Simulation summary

With r2SCAN+rVV10, we obtain for the band of the symmetric N-H stretch of NH2 bonded to Hf (one mode per cell) at the reacting site after the step O-HfI3* + NH3 → O-HfI2(NH2)* + HI (earlier: HfI4 binds at O-H and loses I as HI) on α-cristobalite SiO2(101) surface with 4.9 single silanol groups per nm² (1.6 nm² cell) (remark: not checked against measurements; the product may have lower forms) an infrared intensity (per cell, field normal to the surface) of 0.3 km/mol. With rev-vdW-DF2, we obtain for the band of the torsion of OH bonded to Ga (mixed with the Ga-O stretch of O bonded to two Ga and two Zn; one mode per cell) at the reacting site before the step O-H* + O-ZnEt* → (O)2Zn* + C2H6 (earlier: ZnEt2 binds at O-H and loses Et as C2H6) on a-InGaZnO4 terminated by OH at an areal density of 6.9 nm⁻² (1.2 nm² cell) (remark: not checked against measurements; one small patch, and a learned potential made the glass) an infrared intensity (per cell, field normal to the surface) of 2.7 km/mol. Calculations on the band of the antisymmetric stretch of H bonded to B and Ge (one mode per cell) at the reacting site after the step B2H6(g) → BH3* + BH3(g) (at two bonded surface atoms (bare Ge and bare Ge)) on otherwise H-passivated (110) surface of Si (1.3 nm² cell) with DFT (PBEsol) (remark: not checked against measurements; the product may have lower forms) yield an infrared intensity (per cell, field normal to the surface) of 11 km/mol. Calculations on the band of the Al-N stretch of NH2 bonded to Al and Mo (mixed with the wag of NH2 bonded to Al; 2 modes per cell) at the reacting site after the step N-H* + MoO2Cl2 → N-MoO2Cl* + HCl on AlN(10-10), with one NH2 on each top Al and one H on each top N (0.9 nm² cell) with r2SCAN+rVV10 (remark: not checked against measurements; the product may have lower forms; less sure, as it couples to atoms that were held) yield an infrared intensity (per cell, field normal to the surface) of 15 km/mol. With rev-vdW-DF2, we obtain for the band of the antisymmetric N-H stretch of NH2 bonded to Si (one mode per cell) at the reacting site after the step N-H* + Hf(NMe2)4 → N-Hf(NMe2)3* + HNMe2 on β-Si3N4(10-10) with surface densities of 4.5 nm⁻² for NH2 and 4.5 nm⁻² for NH (1.3 nm² cell) (remark: not checked against measurements; the product may have lower forms) an infrared intensity (per cell, field normal to the surface) of 0.4 km/mol. Calculations on the band of the antisymmetric C-H stretch of CH3 bonded to N (the lower in wavenumber of 2 such; one mode per cell) at the reacting site after the step Hf(NEtMe)4 → Hf(NEtMe)3* + NEtMe* on bare p(2x2) Ge(100) slab with buckled Ge–Ge dimers (1.3 nm² cell) with DFT (PBEsol) (remark: not checked against measurements; another conformer than in r2SCAN+rVV10; the product may have lower forms) yield an infrared intensity (per cell, field normal to the surface) of 0.4 km/mol. With r2SCAN+rVV10, we obtain for the band of the rock of CH3 bonded to Al (mixed with the rock of CH3 bonded to Al and Mo; the higher in wavenumber of 2 such; one mode per cell) at the reacting site after the step AlMe3 → AlMe2* + Me* on clean Mo(110) (1.1 nm² cell) (remark: not checked against measurements; the product may have lower forms) an infrared intensity (per cell, field normal to the surface) of 14 km/mol. With DFT (PBEsol), we obtain for the band of the bend of OH bonded to two Hf (the highest in wavenumber of 4 such; one mode per cell) at the reacting site after the step O-H* + HfCl4 → O-HfCl3* + HCl on a-HfO2 terminated by OH at an areal density of 6.7 nm⁻² (1.2 nm² cell) (remark: not checked against measurements; one small patch, and a learned potential made the glass; the product may have lower forms) an infrared intensity (per cell, field normal to the surface) of 12 km/mol. With r2SCAN+rVV10, we obtain for the band of the symmetric C-H stretch of CH3 bonded to N (2 modes per cell) at the reacting site after the step SiMe3(NMe2) → SiMe3* + NMe2* on bare β-Ga2O3(010) (1.4 nm² cell) (remark: not checked against measurements; the product may have lower forms) an infrared intensity (per cell, field normal to the surface) of 50 km/mol. Calculations on the band of the rock of CH3 bonded to C (mixed with the wag of CH2 bonded to C and Zn; the 2nd highest in wavenumber of 3 such; one mode per cell) at the reacting site before the step ZnEt* → Zn* + Et* (earlier: ZnEt2 dissociates at its bond to Et) on bare Ir(111) (1.0 nm² cell) with DFT (PBEsol) (remark: not checked against measurements) yield an infrared intensity (per cell, field normal to the surface) of 42 km/mol.